Relaxed structures from a DFT study of CH2CH2I adsorbed on Ir(111) precovered with 1.9 hfac per nm²

They can include metastable forms and reference structures, such as a clean host or a free molecule. Learned potentials proposed many of the starting structures, and made any amorphous part.

A slab (C17F18H7IIr150O6), relaxed in rev-vdW-DF2 with the first 100 atoms held:
199
Lattice="13.643 0 0 -6.8215 11.8152 0 0 0 30" pbc="T T F"
Ir 1.364 0.788 6
Ir 4.093 0.788 6
Ir 6.821 0.788 6
Ir 9.55 0.788 6
Ir 12.279 0.788 6
Ir 0 3.151 6
Ir 2.729 3.151 6
Ir 5.457 3.151 6
Ir 8.186 3.151 6
Ir 10.914 3.151 6
Ir -1.364 5.514 6
Ir 1.364 5.514 6
Ir 4.093 5.514 6
Ir 6.822 5.514 6
Ir 9.55 5.514 6
Ir -2.729 7.877 6
Ir 0 7.877 6
Ir 2.729 7.877 6
Ir 5.457 7.877 6
Ir 8.186 7.877 6
Ir -4.093 10.24 6
Ir -1.364 10.24 6
Ir 1.364 10.24 6
Ir 4.093 10.24 6
Ir 6.822 10.24 6
Ir 0 0 8.228
Ir 2.729 0 8.228
Ir 5.457 0 8.228
Ir 8.186 0 8.228
Ir 10.914 0 8.228
Ir -1.364 2.363 8.228
Ir 1.364 2.363 8.228
Ir 4.093 2.363 8.228
Ir 6.822 2.363 8.228
Ir 9.55 2.363 8.228
Ir -2.729 4.726 8.228
Ir 0 4.726 8.228
Ir 2.729 4.726 8.228
Ir 5.457 4.726 8.228
Ir 8.186 4.726 8.228
Ir -4.093 7.089 8.228
Ir -1.364 7.089 8.228
Ir 1.364 7.089 8.228
Ir 4.093 7.089 8.228
Ir 6.821 7.089 8.228
Ir -5.457 9.452 8.228
Ir -2.729 9.452 8.228
Ir 0 9.452 8.228
Ir 2.729 9.452 8.228
Ir 5.457 9.452 8.228
Ir 0 1.575 10.456
Ir 2.729 1.575 10.456
Ir 5.457 1.575 10.456
Ir 8.186 1.575 10.456
Ir 10.914 1.575 10.456
Ir -1.364 3.938 10.456
Ir 1.364 3.938 10.456
Ir 4.093 3.938 10.456
Ir 6.822 3.938 10.456
Ir 9.55 3.938 10.456
Ir -2.729 6.301 10.456
Ir 0 6.301 10.456
Ir 2.729 6.301 10.456
Ir 5.457 6.301 10.456
Ir 8.186 6.301 10.456
Ir -4.093 8.665 10.456
Ir -1.364 8.665 10.456
Ir 1.364 8.665 10.456
Ir 4.093 8.665 10.456
Ir 6.821 8.665 10.456
Ir -5.457 11.027 10.456
Ir -2.729 11.027 10.456
Ir 0 11.027 10.456
Ir 2.729 11.027 10.456
Ir 5.457 11.027 10.456
Ir 1.364 0.788 12.684
Ir 4.093 0.788 12.684
Ir 6.821 0.788 12.684
Ir 9.55 0.788 12.684
Ir 12.279 0.788 12.684
Ir 0 3.151 12.684
Ir 2.729 3.151 12.684
Ir 5.457 3.151 12.684
Ir 8.186 3.151 12.684
Ir 10.914 3.151 12.684
Ir -1.364 5.514 12.684
Ir 1.364 5.514 12.684
Ir 4.093 5.514 12.684
Ir 6.822 5.514 12.684
Ir 9.55 5.514 12.684
Ir -2.729 7.877 12.684
Ir 0 7.877 12.684
Ir 2.729 7.877 12.684
Ir 5.457 7.877 12.684
Ir 8.186 7.877 12.684
Ir -4.093 10.24 12.684
Ir -1.364 10.24 12.684
Ir 1.364 10.24 12.684
Ir 4.093 10.24 12.684
Ir 6.822 10.24 12.684
Ir 2.731 0.003 14.876
Ir 5.473 0.004 14.896
Ir 13.638 0.004 14.9
Ir 12.283 2.346 14.922
Ir 4.087 2.373 14.891
Ir 6.813 2.367 14.927
Ir 9.556 2.358 14.898
Ir 0.004 4.728 14.899
Ir 2.711 4.739 14.918
Ir 5.457 4.736 14.908
Ir 8.169 4.729 14.916
Ir 10.915 4.722 14.881
Ir -1.352 7.081 14.897
Ir 1.361 7.095 14.933
Ir 4.094 7.082 14.927
Ir 6.811 7.08 14.906
Ir 9.538 7.075 14.891
Ir -2.721 9.447 14.883
Ir 8.168 9.436 14.893
Ir 0.012 9.456 14.931
Ir 2.729 9.463 14.938
Ir 5.467 9.45 14.934
Ir 1.37 11.796 14.926
Ir 4.101 11.811 14.904
Ir 1.367 2.361 14.957
Ir 8.185 1.595 17.044
Ir -4.057 8.67 17.044
Ir -5.432 11.021 17.038
Ir -2.745 10.97 17.035
Ir -0.003 1.593 17.125
Ir 2.721 1.566 17.09
Ir 5.47 1.603 17.087
Ir -1.421 3.945 17.06
Ir 1.355 3.945 17.115
Ir 6.841 3.938 17.126
Ir 4.077 3.962 17.054
Ir 9.562 3.956 17.071
Ir -2.726 6.295 17.067
Ir -1.379 8.644 17.063
Ir 1.35 8.667 17.13
Ir 4.118 8.661 17.055
Ir 6.858 8.691 17.108
Ir 2.702 11.044 17.112
Ir 10.886 1.579 17.195
Ir -0.02 6.28 17.202
Ir 2.733 6.332 17.179
Ir 5.459 6.29 17.189
Ir 8.212 6.333 17.199
Ir -0.054 11.042 17.204
Ir 5.476 11.029 17.152
O 2.853 11.571 19.049
C 10.754 0.615 19.11
O 0.94 4.305 19.058
C 0.717 5.661 19.112
C 7.507 6.978 19.116
O 7.262 8.329 19.052
O 0.181 1.322 19.202
O 6.644 3.914 19.214
O 1.635 8.686 19.199
C 5.199 11.532 19.24
C 2.136 6.338 19.259
C 6.106 6.265 19.259
C -0.134 11.19 19.331
I 4.236 1.339 19.463
H 7.364 0.188 19.634
C 13.237 0.329 19.715
H 0.339 10.245 19.657
C 6.175 4.922 19.799
C 2.127 7.684 19.779
H 4.94 10.635 19.814
H 2.757 5.668 19.866
H 5.477 6.916 19.882
H -2.147 10.459 19.871
F -3.977 7.383 20.089
C -1.42 11.257 20.071
F 9.329 2.191 20.225
F -1.406 5.282 20.167
C 10.524 1.561 20.306
C -0.237 5.933 20.295
C 8.485 6.757 20.291
F 11.485 2.501 20.416
F -0.514 7.26 20.436
F 8.745 5.442 20.503
F -5.277 11.095 20.574
F 4.036 8.525 20.889
C -6.491 11.582 20.953
F 4.274 4.359 21.086
C 2.784 8.036 21.131
H -1.32 11.462 21.148
C 5.612 4.621 21.207
F 7.967 7.254 21.442
F 10.523 0.85 21.47
F 0.331 5.528 21.462
F 6.479 10.588 21.552
F 6.192 3.542 21.753
F 2.089 8.982 21.779
F 0.545 0.746 21.853
F 2.913 6.967 21.933
F 5.746 5.657 22.046

A slab (C17F18H7IIr150O6), relaxed in rev-vdW-DF2 with the first 100 atoms held:
199
Lattice="13.643 0 0 -6.8215 11.8152 0 0 0 30" pbc="T T F"
Ir 1.364 0.788 6
Ir 4.093 0.788 6
Ir 6.821 0.788 6
Ir 9.55 0.788 6
Ir 12.279 0.788 6
Ir 0 3.151 6
Ir 2.729 3.151 6
Ir 5.457 3.151 6
Ir 8.186 3.151 6
Ir 10.914 3.151 6
Ir -1.364 5.514 6
Ir 1.364 5.514 6
Ir 4.093 5.514 6
Ir 6.822 5.514 6
Ir 9.55 5.514 6
Ir -2.729 7.877 6
Ir 0 7.877 6
Ir 2.729 7.877 6
Ir 5.457 7.877 6
Ir 8.186 7.877 6
Ir -4.093 10.24 6
Ir -1.364 10.24 6
Ir 1.364 10.24 6
Ir 4.093 10.24 6
Ir 6.822 10.24 6
Ir 0 0 8.228
Ir 2.729 0 8.228
Ir 5.457 0 8.228
Ir 8.186 0 8.228
Ir 10.914 0 8.228
Ir -1.364 2.363 8.228
Ir 1.364 2.363 8.228
Ir 4.093 2.363 8.228
Ir 6.822 2.363 8.228
Ir 9.55 2.363 8.228
Ir -2.729 4.726 8.228
Ir 0 4.726 8.228
Ir 2.729 4.726 8.228
Ir 5.457 4.726 8.228
Ir 8.186 4.726 8.228
Ir -4.093 7.089 8.228
Ir -1.364 7.089 8.228
Ir 1.364 7.089 8.228
Ir 4.093 7.089 8.228
Ir 6.821 7.089 8.228
Ir -5.457 9.452 8.228
Ir -2.729 9.452 8.228
Ir 0 9.452 8.228
Ir 2.729 9.452 8.228
Ir 5.457 9.452 8.228
Ir 0 1.575 10.456
Ir 2.729 1.575 10.456
Ir 5.457 1.575 10.456
Ir 8.186 1.575 10.456
Ir 10.914 1.575 10.456
Ir -1.364 3.938 10.456
Ir 1.364 3.938 10.456
Ir 4.093 3.938 10.456
Ir 6.822 3.938 10.456
Ir 9.55 3.938 10.456
Ir -2.729 6.301 10.456
Ir 0 6.301 10.456
Ir 2.729 6.301 10.456
Ir 5.457 6.301 10.456
Ir 8.186 6.301 10.456
Ir -4.093 8.665 10.456
Ir -1.364 8.665 10.456
Ir 1.364 8.665 10.456
Ir 4.093 8.665 10.456
Ir 6.821 8.665 10.456
Ir -5.457 11.027 10.456
Ir -2.729 11.027 10.456
Ir 0 11.027 10.456
Ir 2.729 11.027 10.456
Ir 5.457 11.027 10.456
Ir 1.364 0.788 12.684
Ir 4.093 0.788 12.684
Ir 6.821 0.788 12.684
Ir 9.55 0.788 12.684
Ir 12.279 0.788 12.684
Ir 0 3.151 12.684
Ir 2.729 3.151 12.684
Ir 5.457 3.151 12.684
Ir 8.186 3.151 12.684
Ir 10.914 3.151 12.684
Ir -1.364 5.514 12.684
Ir 1.364 5.514 12.684
Ir 4.093 5.514 12.684
Ir 6.822 5.514 12.684
Ir 9.55 5.514 12.684
Ir -2.729 7.877 12.684
Ir 0 7.877 12.684
Ir 2.729 7.877 12.684
Ir 5.457 7.877 12.684
Ir 8.186 7.877 12.684
Ir -4.093 10.24 12.684
Ir -1.364 10.24 12.684
Ir 1.364 10.24 12.684
Ir 4.093 10.24 12.684
Ir 6.822 10.24 12.684
Ir 10.921 0.008 14.902
Ir 1.353 2.356 14.892
Ir 4.09 2.368 14.92
Ir 6.809 2.351 14.918
Ir 9.563 2.365 14.913
Ir 12.27 2.359 14.904
Ir -2.711 4.733 14.929
Ir -0.015 4.719 14.901
Ir 2.741 4.726 14.911
Ir 5.455 4.726 14.908
Ir 8.199 4.739 14.906
Ir -4.09 7.083 14.928
Ir -1.367 7.097 14.903
Ir 1.375 7.082 14.887
Ir 4.103 7.079 14.892
Ir 6.821 7.075 14.933
Ir 2.745 9.446 14.894
Ir -5.457 9.45 14.897
Ir -0.006 9.455 14.923
Ir 5.448 9.451 14.931
Ir -4.096 11.813 14.882
Ir -1.356 11.805 14.917
Ir 1.358 11.814 14.887
Ir 6.804 11.813 14.911
Ir -2.722 9.454 14.953
Ir 1.364 8.669 17.032
Ir 6.825 8.678 17.047
Ir 2.716 11.042 17.032
Ir 2.678 1.578 17.057
Ir 5.503 1.588 17.119
Ir 8.199 1.596 17.07
Ir 4.079 3.927 17.116
Ir 6.855 3.927 17.06
Ir 9.555 3.941 17.071
Ir -1.338 3.974 17.116
Ir 1.38 3.96 17.051
Ir 0.033 6.298 17.052
Ir -1.34 8.659 17.113
Ir 4.071 8.684 17.098
Ir -5.47 11.037 17.063
Ir -2.749 11.025 17.105
Ir 5.476 11.025 17.13
Ir 0.009 1.595 17.173
Ir 10.888 1.57 17.177
Ir -2.714 6.327 17.199
Ir 2.723 6.332 17.183
Ir 5.458 6.276 17.159
Ir 8.181 6.285 17.159
Ir -4.134 8.676 17.16
Ir 0.05 11.028 17.198
O -0.856 3.553 19.034
O 3.674 8.303 19.035
C -0.69 2.188 19.097
C 3.447 6.947 19.102
C -2.557 7.283 19.112
O -1.469 8.137 19.06
C 11.532 1.564 19.249
O 4.299 3.908 19.199
C 4.846 6.253 19.236
C -3.809 8.203 19.23
O 5.161 11.009 19.208
O 8.025 6.614 19.275
C 0.339 11.068 19.327
I 4.35 0.581 19.415
H 0.948 10.17 19.545
H 7.767 0.141 19.559
C 11.451 0.205 19.737
C 8.619 7.623 19.741
H 10.911 2.254 19.836
C 4.832 4.903 19.753
H 5.493 6.907 19.831
H -3.529 9.104 19.787
F 1.427 2.575 20.169
F 1.358 7.441 20.16
H -1.379 10.039 20.199
C -0.851 10.999 20.21
C 0.26 1.899 20.278
C -2.363 6.362 20.338
C 2.487 6.71 20.285
F 0.564 0.579 20.39
F 10.404 5.328 20.359
F 2.132 5.41 20.413
F -1.12 5.874 20.407
F 6.663 8.605 20.687
F 6.827 4.171 20.78
C 7.937 8.25 20.984
F 3.311 10.497 21.024
C 5.555 4.552 21.073
C 3.869 11.716 21.05
H -0.704 11.395 21.225
F 9.705 0.809 21.262
F -0.313 2.276 21.448
F -5.069 9.358 21.415
F -2.581 7.078 21.488
F 3.077 7.079 21.453
F 4.95 3.52 21.696
F 5.61 5.589 21.921
F 7.905 7.36 21.992
F 4.721 11.774 22.096

A slab (C17F18H7IIr150O6), relaxed in rev-vdW-DF2 with the first 100 atoms held:
199
Lattice="13.643 0 0 -6.8215 11.8152 0 0 0 30" pbc="T T F"
Ir 1.364 0.788 6
Ir 4.093 0.788 6
Ir 6.821 0.788 6
Ir 9.55 0.788 6
Ir 12.279 0.788 6
Ir 0 3.151 6
Ir 2.729 3.151 6
Ir 5.457 3.151 6
Ir 8.186 3.151 6
Ir 10.914 3.151 6
Ir -1.364 5.514 6
Ir 1.364 5.514 6
Ir 4.093 5.514 6
Ir 6.822 5.514 6
Ir 9.55 5.514 6
Ir -2.729 7.877 6
Ir 0 7.877 6
Ir 2.729 7.877 6
Ir 5.457 7.877 6
Ir 8.186 7.877 6
Ir -4.093 10.24 6
Ir -1.364 10.24 6
Ir 1.364 10.24 6
Ir 4.093 10.24 6
Ir 6.822 10.24 6
Ir 0 0 8.228
Ir 2.729 0 8.228
Ir 5.457 0 8.228
Ir 8.186 0 8.228
Ir 10.914 0 8.228
Ir -1.364 2.363 8.228
Ir 1.364 2.363 8.228
Ir 4.093 2.363 8.228
Ir 6.822 2.363 8.228
Ir 9.55 2.363 8.228
Ir -2.729 4.726 8.228
Ir 0 4.726 8.228
Ir 2.729 4.726 8.228
Ir 5.457 4.726 8.228
Ir 8.186 4.726 8.228
Ir -4.093 7.089 8.228
Ir -1.364 7.089 8.228
Ir 1.364 7.089 8.228
Ir 4.093 7.089 8.228
Ir 6.821 7.089 8.228
Ir -5.457 9.452 8.228
Ir -2.729 9.452 8.228
Ir 0 9.452 8.228
Ir 2.729 9.452 8.228
Ir 5.457 9.452 8.228
Ir 0 1.575 10.456
Ir 2.729 1.575 10.456
Ir 5.457 1.575 10.456
Ir 8.186 1.575 10.456
Ir 10.914 1.575 10.456
Ir -1.364 3.938 10.456
Ir 1.364 3.938 10.456
Ir 4.093 3.938 10.456
Ir 6.822 3.938 10.456
Ir 9.55 3.938 10.456
Ir -2.729 6.301 10.456
Ir 0 6.301 10.456
Ir 2.729 6.301 10.456
Ir 5.457 6.301 10.456
Ir 8.186 6.301 10.456
Ir -4.093 8.665 10.456
Ir -1.364 8.665 10.456
Ir 1.364 8.665 10.456
Ir 4.093 8.665 10.456
Ir 6.821 8.665 10.456
Ir -5.457 11.027 10.456
Ir -2.729 11.027 10.456
Ir 0 11.027 10.456
Ir 2.729 11.027 10.456
Ir 5.457 11.027 10.456
Ir 1.364 0.788 12.684
Ir 4.093 0.788 12.684
Ir 6.821 0.788 12.684
Ir 9.55 0.788 12.684
Ir 12.279 0.788 12.684
Ir 0 3.151 12.684
Ir 2.729 3.151 12.684
Ir 5.457 3.151 12.684
Ir 8.186 3.151 12.684
Ir 10.914 3.151 12.684
Ir -1.364 5.514 12.684
Ir 1.364 5.514 12.684
Ir 4.093 5.514 12.684
Ir 6.822 5.514 12.684
Ir 9.55 5.514 12.684
Ir -2.729 7.877 12.684
Ir 0 7.877 12.684
Ir 2.729 7.877 12.684
Ir 5.457 7.877 12.684
Ir 8.186 7.877 12.684
Ir -4.093 10.24 12.684
Ir -1.364 10.24 12.684
Ir 1.364 10.24 12.684
Ir 4.093 10.24 12.684
Ir 6.822 10.24 12.684
Ir 0.001 0.006 14.903
Ir 10.908 0.001 14.893
Ir -1.361 2.376 14.895
Ir 1.377 2.379 14.91
Ir 4.114 2.362 14.947
Ir 6.805 2.364 14.922
Ir 9.545 2.357 14.868
Ir -2.718 4.734 14.893
Ir -0.004 4.732 14.905
Ir 2.728 4.723 14.933
Ir 5.46 4.718 14.912
Ir 8.177 4.719 14.891
Ir -4.073 7.081 14.908
Ir 1.357 7.086 14.916
Ir 4.09 7.103 14.898
Ir 6.816 7.102 14.888
Ir -0.016 9.446 14.931
Ir 2.732 9.446 14.898
Ir -2.72 9.452 14.905
Ir 5.45 9.466 14.904
Ir 8.171 9.455 14.919
Ir -4.109 11.798 14.943
Ir -1.373 11.806 14.91
Ir 1.346 11.801 14.897
Ir -1.353 7.084 14.953
Ir 0.001 1.605 17.05
Ir 8.23 1.576 17.043
Ir 9.547 3.91 17.032
Ir 5.463 6.297 17.042
Ir 8.192 6.297 17.041
Ir -4.108 8.659 17.04
Ir 2.709 1.555 17.066
Ir 5.493 1.591 17.116
Ir 10.904 1.584 17.062
Ir 1.39 3.937 17.097
Ir -2.748 6.309 17.122
Ir 2.759 6.366 17.069
Ir 6.84 8.605 17.092
Ir -1.328 8.65 17.143
Ir 1.401 8.675 17.089
Ir -5.478 11.021 17.142
Ir 2.71 11.03 17.061
Ir 5.419 11.083 17.104
Ir -1.398 3.921 17.159
Ir 4.103 3.945 17.154
Ir 6.868 3.967 17.199
Ir 0.041 6.268 17.218
Ir -2.747 11.01 17.151
Ir 0.008 11.044 17.195
Ir 4.129 8.703 17.265
O 1.214 4.37 19.041
O 5.895 1.184 19.052
C 0.167 5.268 19.137
O 6.398 8.508 19.066
C 5.192 9.15 19.149
C -0.759 11.632 19.111
C -1.133 4.412 19.241
O -2.919 6.039 19.205
O -1.752 8.664 19.196
C 5.361 10.683 19.194
C -2.186 11.03 19.24
C 7.121 3.961 19.312
O -5.862 11.07 19.25
H 8.104 4.418 19.523
H 7.162 2.908 19.621
C -2.319 9.673 19.698
H 4.494 11.157 19.669
C 6.612 11.254 19.686
H -0.905 3.51 19.828
I 4.072 4.034 19.812
C -2.308 5.09 19.753
H -2.819 11.726 19.803
H 6.067 5.801 19.882
C 6.128 4.732 20.128
F 8.154 0.183 20.233
F 1.48 6.991 20.181
C 0.163 11.322 20.308
C 0.466 6.127 20.387
F 4.266 7.33 20.415
F -4.305 8.604 20.438
C 4.433 8.67 20.399
F 0.444 10.007 20.419
F 3.221 9.251 20.51
F 0.678 1.375 20.778
F -0.608 6.837 20.799
C 13.382 0.413 20.893
F 10.179 3.354 20.852
C -3.249 9.323 20.887
F 12.178 1.024 20.993
C 10.717 4.585 21.076
H 6.266 4.599 21.213
F 0.828 5.325 21.426
F 9.741 5.393 21.517
F 5.14 8.994 21.519
F -3.724 10.422 21.503
F -0.442 11.701 21.47
F -2.59 8.58 21.795
F -1.997 4.46 22.04
F 6.786 11.551 22.037

A slab (C17F18H7IIr150O6), relaxed in rev-vdW-DF2 with the first 100 atoms held:
199
Lattice="13.643 0 0 -6.8215 11.8152 0 0 0 30" pbc="T T F"
Ir 1.364 0.788 6
Ir 4.093 0.788 6
Ir 6.821 0.788 6
Ir 9.55 0.788 6
Ir 12.279 0.788 6
Ir 0 3.151 6
Ir 2.729 3.151 6
Ir 5.457 3.151 6
Ir 8.186 3.151 6
Ir 10.914 3.151 6
Ir -1.364 5.514 6
Ir 1.364 5.514 6
Ir 4.093 5.514 6
Ir 6.822 5.514 6
Ir 9.55 5.514 6
Ir -2.729 7.877 6
Ir 0 7.877 6
Ir 2.729 7.877 6
Ir 5.457 7.877 6
Ir 8.186 7.877 6
Ir -4.093 10.24 6
Ir -1.364 10.24 6
Ir 1.364 10.24 6
Ir 4.093 10.24 6
Ir 6.822 10.24 6
Ir 0 0 8.228
Ir 2.729 0 8.228
Ir 5.457 0 8.228
Ir 8.186 0 8.228
Ir 10.914 0 8.228
Ir -1.364 2.363 8.228
Ir 1.364 2.363 8.228
Ir 4.093 2.363 8.228
Ir 6.822 2.363 8.228
Ir 9.55 2.363 8.228
Ir -2.729 4.726 8.228
Ir 0 4.726 8.228
Ir 2.729 4.726 8.228
Ir 5.457 4.726 8.228
Ir 8.186 4.726 8.228
Ir -4.093 7.089 8.228
Ir -1.364 7.089 8.228
Ir 1.364 7.089 8.228
Ir 4.093 7.089 8.228
Ir 6.821 7.089 8.228
Ir -5.457 9.452 8.228
Ir -2.729 9.452 8.228
Ir 0 9.452 8.228
Ir 2.729 9.452 8.228
Ir 5.457 9.452 8.228
Ir 0 1.575 10.456
Ir 2.729 1.575 10.456
Ir 5.457 1.575 10.456
Ir 8.186 1.575 10.456
Ir 10.914 1.575 10.456
Ir -1.364 3.938 10.456
Ir 1.364 3.938 10.456
Ir 4.093 3.938 10.456
Ir 6.822 3.938 10.456
Ir 9.55 3.938 10.456
Ir -2.729 6.301 10.456
Ir 0 6.301 10.456
Ir 2.729 6.301 10.456
Ir 5.457 6.301 10.456
Ir 8.186 6.301 10.456
Ir -4.093 8.665 10.456
Ir -1.364 8.665 10.456
Ir 1.364 8.665 10.456
Ir 4.093 8.665 10.456
Ir 6.821 8.665 10.456
Ir -5.457 11.027 10.456
Ir -2.729 11.027 10.456
Ir 0 11.027 10.456
Ir 2.729 11.027 10.456
Ir 5.457 11.027 10.456
Ir 1.364 0.788 12.684
Ir 4.093 0.788 12.684
Ir 6.821 0.788 12.684
Ir 9.55 0.788 12.684
Ir 12.279 0.788 12.684
Ir 0 3.151 12.684
Ir 2.729 3.151 12.684
Ir 5.457 3.151 12.684
Ir 8.186 3.151 12.684
Ir 10.914 3.151 12.684
Ir -1.364 5.514 12.684
Ir 1.364 5.514 12.684
Ir 4.093 5.514 12.684
Ir 6.822 5.514 12.684
Ir 9.55 5.514 12.684
Ir -2.729 7.877 12.684
Ir 0 7.877 12.684
Ir 2.729 7.877 12.684
Ir 5.457 7.877 12.684
Ir 8.186 7.877 12.684
Ir -4.093 10.24 12.684
Ir -1.364 10.24 12.684
Ir 1.364 10.24 12.684
Ir 4.093 10.24 12.684
Ir 6.822 10.24 12.684
Ir 0.001 0.004 14.88
Ir 8.181 0.003 14.933
Ir 10.942 0 14.941
Ir 6.818 2.341 14.936
Ir 9.551 2.349 14.924
Ir -1.367 2.373 14.888
Ir 1.369 2.381 14.901
Ir 4.093 2.373 14.905
Ir 0.012 4.733 14.945
Ir 2.72 4.741 14.899
Ir 5.442 4.714 14.907
Ir 8.19 4.731 14.924
Ir 10.921 4.71 14.929
Ir -1.354 7.082 14.915
Ir 1.362 7.086 14.898
Ir 4.087 7.084 14.9
Ir 6.841 7.071 14.903
Ir 9.545 7.086 14.902
Ir -2.755 9.432 14.916
Ir 5.455 9.448 14.889
Ir 8.187 9.434 14.895
Ir -0.005 9.463 14.902
Ir 2.732 9.462 14.879
Ir -4.107 11.795 14.918
Ir -1.361 11.806 14.915
Ir 0.014 1.593 17.046
Ir 2.706 1.566 17.043
Ir 6.807 3.964 17.049
Ir -2.716 6.317 17.05
Ir 1.379 8.693 17.044
Ir 5.445 1.56 17.128
Ir 8.189 1.573 17.137
Ir -1.349 3.935 17.107
Ir 4.107 3.933 17.099
Ir 9.533 3.933 17.14
Ir -0.014 6.324 17.125
Ir 5.446 6.309 17.056
Ir 8.159 6.299 17.124
Ir 6.763 8.64 17.09
Ir -1.38 8.67 17.063
Ir 4.07 8.68 17.062
Ir -2.737 10.997 17.058
Ir 2.753 11.016 17.068
Ir -5.461 11.077 17.086
Ir 5.48 11.052 17.118
Ir 10.923 1.594 17.189
Ir 1.415 3.94 17.201
Ir 2.731 6.348 17.164
Ir 0.005 10.986 17.214
Ir -4.101 8.655 17.352
O 6.993 10.735 18.833
O -1.48 3.397 19.046
C 7.132 9.33 19.028
C 11.078 2.554 19.101
O 3.622 3.836 19.053
C 2.321 4.309 19.131
O 8.415 6.567 19.135
O 8.038 1.876 19.228
C 9.822 3.479 19.224
C 2.436 5.861 19.244
O 0.138 6.606 19.21
C 9.125 7.686 19.334
C -5.055 9.021 19.265
C 0.164 10.876 19.334
H 0.417 9.827 19.568
H 1.019 11.493 19.637
I 4.854 1.329 19.72
C 8.629 2.865 19.739
H 10.098 4.377 19.783
H 3.335 6.103 19.83
C 1.268 6.553 19.751
H -4.522 9.788 19.839
F -2.617 6.38 20.002
H -1.885 10.502 19.973
F 4.963 9.436 20.055
F 1.453 2.312 20.157
C 6.208 8.921 20.19
C -1.054 11.188 20.152
F 12.47 0.986 20.259
C 11.28 1.604 20.302
C -3.389 7.44 20.344
F 6.086 7.582 20.313
F 10.315 0.649 20.378
C 1.682 3.628 20.363
F -2.568 8.504 20.504
F 6.851 4.135 20.65
F 0.519 4.206 20.73
F 2.262 8.386 20.856
C 7.946 3.421 21.011
C 1.408 7.349 21.069
H -0.839 11.263 21.23
F 2.524 3.717 21.431
F 6.708 9.392 21.364
F 11.223 2.307 21.468
F 0.233 7.852 21.48
F -3.934 7.166 21.551
F 8.755 4.222 21.719
F 7.543 2.409 21.81
F 1.92 6.586 22.051
